Computed values

Within r2SCAN, Sr$_2$TaNbO$_6$ [Fm$\bar{3}$m, No. 225] is found to have a volume of 13 Å³ per atom.